[r2SCAN] SrSnSe2 (space group Cm): mean electron effective mass = 0.23 m_e
[N12] K6OTe2 (space group No. 225): mean electron effective mass = 0.27 m_e
[r2SCAN] Pb2BiNbO6 (space group No. 146): mean electron effective mass = 0.87 m_e
[rev-vdW-DF2] ZnGeTe2 (space group No. 160): mean electron effective mass = 0.19 m_e
[mBJ] Hf2ZrS2Se4 (space group No. 12) (remark: doubtful): mean electron effective mass = 0.60 m_e
[r2SCAN] ordered Mg0.5Hg0.5O (space group No. 15): mean electron effective mass = 0.48 m_e
[r2SCAN] Y2AlInO6 (space group Cm): mean electron effective mass = 0.47 m_e
[r2SCAN+rVV10] Sn3S5Te (space group No. 157): mean electron effective mass = 0.40 m_e
[r2SCAN+D4] LiSb3O4F2 (space group Amm2) (remark: doubtful): mean electron effective mass = 0.67 m_e
[r2SCAN] CsScO2 (space group P4/nmm): mean electron effective mass = 1.06 m_e
[PBEsol] LiBiTi2O6 (space group P4mm) (remark: doubtful): mean electron effective mass = 0.94 m_e
[SCAN] GaAl3As2Sb2 (space group P-4m2): mean electron effective mass = 0.09 m_e